Formula & Symmetry & System & Functional & Result & expt. \\
\hline
B1 SiC & - & - & GGA-PBEsol & lattice constant a 4.037 Å; density 4.048 g/cm³; mean distance to the nearest neighbour 2.018 Å; shortest distance from C to its first shell of neighbours 2.018 Å; longest distance from C to its first shell of neighbours 2.018 Å & SiC (6H, 15R and 3C mixture): density = 3.22 g/cm³ (ceramic, hot-pressed, mixed polytypes) \\
Cd1 O3 Sn1 & C2/m, No. 12 & - & GGA-PBEsol & lattice constant a 11.98 Å; lattice constant b 3.257 Å; lattice constant c 7.339 Å; density 6.758 g/cm³; mean distance to the nearest neighbour 2.058 Å; β of the conventional cell 106.7 ° & Cd1 O3 Sn1 (perovskite type, Pnma): density = 7.615 g/cm³ (X-ray cell volume) \\
Al1 B2 N2 P1 & Amm2, No. 38 & - & r2SCAN+rVV10 & lattice constant a 6.774 Å; lattice constant b 2.917 Å; lattice constant c 15.65 Å; density 2.311 g/cm³; mean distance to the nearest neighbour 1.572 Å & - \\
Ca1 Mn1 N2 & P6$_{3}$/mmc, No. 194 & (11$\bar{2}$0) plane strained biaxially by +1.5% & GGA-PBE & lattice constant a 3.111 Å; lattice constant c 10.78 Å; density 4.574 g/cm³; mean distance to the nearest neighbour 2.153 Å; shortest distance from Mn to its first shell of neighbours 2.063 Å; longest distance from Mn to its first shell of neighbours 2.093 Å & - \\
Ge5Si & Imm2 & -3% uniaxial strain along [100] & GGA-PBEsol & lattice constant a 3.873 Å; lattice constant b 11.98 Å; lattice constant c 5.699 Å; density 4.912 g/cm³; mean distance to the nearest neighbour 2.409 Å; shortest distance from Si to its first shell of neighbours 2.393 Å & - \\
Nb1 O5 Ta1 & P2$_{1}$/m, No. 11 & - & GGA-PBEsol & lattice constant a 3.900 Å; lattice constant b 3.832 Å; lattice constant c 12.96 Å; density 6.069 g/cm³; mean distance to the nearest neighbour 1.888 Å; β of the conventional cell 90.11 ° & - \\
Ag1 Cr1 P2 Se6 & - & sheet & GGA-PBEsol & lattice constant a 6.264 Å; mean distance to the nearest neighbour 2.309 Å; height between the outermost atoms 3.359 Å; shortest distance from Cr to its first shell of neighbours 2.518 Å; longest distance from Cr to its first shell of neighbours 2.518 Å & - \\
Al2 As1 Ga1 Sb2 & P3m1, No. 156 & - & GGA-PBE & lattice constant a 4.282 Å; lattice constant c 10.51 Å; density 4.397 g/cm³; mean distance to the nearest neighbour 2.590 Å & - \\
Ru2Al9 & P21/c & at 1.5 GPa & GGA-PBE & lattice constant a 6.304 Å; lattice constant b 6.498 Å; lattice constant c 8.778 Å; density 4.133 g/cm³; mean distance to the nearest neighbour 2.514 Å; shortest distance from Ru to its first shell of neighbours 2.465 Å & - \\
Au1 I4 Tl1 & P2$_{1}$/c, No. 14 & (001) plane strained biaxially by +1.5% & rev-vdW-DF2 & lattice constant a 8.376 Å; lattice constant b 4.930 Å; lattice constant c 13.76 Å; density 6.318 g/cm³; mean distance to the nearest neighbour 2.806 Å; shortest distance from I to its first shell of neighbours 2.661 Å & - \\
BaSr2Mn2O5 & Immm & - & PBE+U & lattice constant a 3.644 Å; lattice constant b 4.107 Å; lattice constant c 21.52 Å & - \\
Cr6 Ga6 Gd1 & Immm, No. 71 & - & PBE+U & lattice constant a 5.074 Å; lattice constant b 8.695 Å; lattice constant c 8.762 Å & - \\
Ca2 La1 N4 Ta1 & I$\bar{4}$m2, No. 119 & - & GGA-PBEsol & lattice constant a 4.702 Å; lattice constant c 10.16 Å; density 6.741 g/cm³; mean distance to the nearest neighbour 2.247 Å & - \\
Cd1 S1 Se1 Zn1 & Pmm2, No. 25 & - & GGA-PBE & lattice constant a 4.075 Å; lattice constant b 4.123 Å; lattice constant c 5.885 Å; density 4.850 g/cm³; mean distance to the nearest neighbour 2.463 Å; shortest distance from Zn to its first shell of neighbours 2.399 Å & - \\
Al1 In1 S3 & R3c, No. 161 & - & GGA-PBEsol & lattice constant a 6.297 Å; lattice constant c 16.81 Å; density 4.106 g/cm³; mean distance to the nearest neighbour 2.421 Å; shortest distance from S to its first shell of neighbours 2.395 Å; longest distance from S to its first shell of neighbours 2.683 Å & - \\
Ge1 Sb4 Sn1 Te8 & C2/m, No. 12 & (100) plane strained biaxially by -0.8% & GGA-PBE & lattice constant a 26.72 Å; lattice constant b 4.276 Å; lattice constant c 7.600 Å; density 6.532 g/cm³; mean distance to the nearest neighbour 2.984 Å; shortest distance from Te to its first shell of neighbours 2.965 Å & - \\
Mg2 O3 Zn1 & P$\bar{6}$m2, No. 187 & (0001) plane strained biaxially by -0.5% & r²SCAN & lattice constant a 3.458 Å; lattice constant c 12.77 Å; density 4.069 g/cm³; mean distance to the nearest neighbour 1.997 Å; shortest distance from Mg to its first shell of neighbours 1.997 Å; longest distance from Mg to its first shell of neighbours 2.143 Å & - \\
corundum-type In$_{2}$O$_{3}$ & - & - & GGA-PBE & lattice constant a 5.566 Å; lattice constant c 14.73 Å; density 7.000 g/cm³; mean distance to the nearest neighbour 2.152 Å; shortest distance from In to another atom 2.152 Å & a = 5.49, c = 14.52 Å (corundum type), density = 7.31 g/cm³ (rhombohedral, calculated from the unit cell) \\
YCr5Fe7 & Imm2 & - & GGA-PBEsol & lattice constant a 4.655 Å; lattice constant b 8.107 Å; lattice constant c 8.172 Å; density 7.967 g/cm³; mean distance to the nearest neighbour 2.328 Å; shortest distance from Cr to its first shell of neighbours 2.157 Å & - \\
ordered PtGe$_{0.5}$Si$_{0.5}$ & Pmma, No. 51 & (001) plane strained biaxially by -1% & r²SCAN & lattice constant a 4.900 Å; lattice constant b 4.906 Å; lattice constant c 5.027 Å; density 13.49 g/cm³; mean distance to the nearest neighbour 2.479 Å; shortest distance from Ge to its first shell of neighbours 2.477 Å & - \\
CsTl2VF6 & R-3 & - & PBE+U & lattice constant a 6.231 Å; lattice constant c 40.64 Å & - \\
Pt1 S2 Se2 Zr1 & - & sheet & GGA-PBE & lattice constant a 3.688 Å; lattice constant b 6.094 Å; mean distance to the nearest neighbour 2.478 Å; height between the outermost atoms 3.251 Å; shortest distance from Zr to its first shell of neighbours 2.459 Å; longest distance from Zr to its first shell of neighbours 2.841 Å & - \\
BiNbO4 & P-4m2 & - & GGA-PBEsol & lattice constant a 3.567 Å; lattice constant c 5.765 Å; density 8.282 g/cm³; mean distance to the nearest neighbour 2.117 Å & BiNbO4 (phase not stated): density = 7.297 g/cm³ (from XRD lattice parameters) \\
ordered Sn$_{0.2}$Si$_{0.8}$C & I$\bar{4}$m2, No. 119 & external pressure of 10 GPa & GGA-PBEsol & lattice constant a 3.122 Å; lattice constant c 22.20 Å; density 4.468 g/cm³; mean distance to the nearest neighbour 1.894 Å; shortest distance from Si to its first shell of neighbours 1.861 Å; longest distance from Si to its first shell of neighbours 1.882 Å & - \\